Compound, System, Method, d(COM–sheet mid-plane) [angstrom], in-plane distance from the molecule's centre of mass to the defect centre [angstrom], Acute angle between the line from the molecule's O to the mean of its H and the sheet's normal [degrees], net Bader charge on the molecule [e], "d_min(H···H), molecule to sheet [angstrom]", Shortest H(molecule)–N(sheet) distance [angstrom]
"isolated H₂O molecule on free-standing 1L h-BN with a 4-atom pore formed by removing one N and its three nearest neighbours, whose 6 rim atoms are each bonded to one H", at the saddle point for passage through the sheet, r2SCAN+rVV10, 0.02, 0.20, 78, -0.04, 1.78, 1.83